DFT results

* amorphous phase of In-Ga-Zn-O with 3:1:2 cation stoichiometry, Zn atom (with a share of the trapped electrons; neighbours O at 1.90, 2.08 and 2.35 Å; nearest metal Ga at 2.42 Å; 2.07 Å from the defect) at an O vacancy holding one H (charge -1; as H on metal; the missing O was bonded to 1 In, 1 Ga and 2 Zn; nearest metals Ga at 2.0 Å, Zn at 2.1 Å, Zn at 2.1 Å, In at 2.5 Å and Ga at 3.3 Å): LAK ΔSCF on r2SCAN geometries (remark: not checked against measurements; a learned potential made the glass; it may ionize in a larger cell; metals trap two of the electrons, and in HSE06 such forms are almost never as stable as charge +1; without the cell's charged background, about 0.2 eV higher per unit of positive charge) core-level Zn 2p binding-energy shift (relative to its element's mean in the defect-free film) -0.12 eV
* amorphous Ga-Zn mixed oxide with a molar Ga-to-Zn ratio of 1:5, Zn atom (neighbours O at 1.94, 1.94 and 2.05 Å; H at 1.62 Å; nearest metal Zn at 2.93 Å; 1.62 Å from the defect) at an O vacancy holding one H (charge -1; as H on metal; the missing O was bonded to 5 Zn; nearest metals Zn at 2.0 Å, Zn at 2.0 Å, Zn at 2.2 Å, Zn at 2.4 Å and Zn at 2.5 Å): LAK ΔSCF on r2SCAN geometries (remark: not checked against measurements; a learned potential made the glass; it may ionize in a larger cell; metals trap two of the electrons, and in HSE06 such forms are almost never as stable as charge +1; without the cell's charged background, about 0.2 eV higher per unit of positive charge) core-level Zn 2p binding-energy shift (relative to its element's mean in the defect-free film) -0.22 eV
* amorphous phase of In-Ga-Zn-O with 3:1:1 cation stoichiometry, Zn atom (neighbours O at 1.94, 1.97, 2.05 and 2.49 Å; H at 1.73 Å; nearest metal Ga at 2.87 Å; 1.73 Å from the defect) at an O vacancy holding two H (charge 0; as two H on metals; the missing O was bonded to 2 In and 1 Ga; nearest metals In at 1.8 Å, Ga at 2.0 Å, In at 2.9 Å, Zn at 3.1 Å and In at 3.3 Å): HSE06 ΔSCF on r2SCAN geometries (remark: not checked against measurements; a learned potential made the glass; includes a lasting rearrangement of the glass) core-level Zn 2p binding-energy shift (relative to its element's mean in the defect-free film) 0.05 eV
* amorphous In-Zn mixed oxide with a molar In-to-Zn ratio of 5:1, Zn atom (neighbours O at 2.01, 2.04, 2.07, 2.15 and 2.27 Å; nearest metal Zn at 2.68 Å), pristine, quenched model 3: LAK ΔSCF on r2SCAN geometries (remark: not checked against measurements; a learned potential made the glass) core-level Zn 2p binding-energy shift (relative to its element's mean in the defect-free film) 0.18 eV